GaAs doped to 10^16.4 cm⁻³ with zinc, grown at 600 °C in 10^−1 bar of hydrogen with the anion chemical potential a fraction 0.38 of the way from the anion-poor to the anion-rich limit, and subsequently annealed at 400 °C by VASP (PBEsol) (remark: an upper limit) => log10 of the compensating charge concentration in cm⁻³ 12